DFT results

1. bare β-Mo2N(001), recoil ejection of N from the surface, kick along the outward normal to the N atom, which has 5 N-Mo bonds to the surface and is outermost, 1.44 nm² cell at 0 K: r2SCAN meta-GGA mean nitrogen-molybdenum bond length to the surface before the kick 2.17 angstrom, Bader charge on the kicked N atom before the kick -1.36 e, average QTAIM charge of the Mo atoms directly bonded to it before the impulse 0.69 e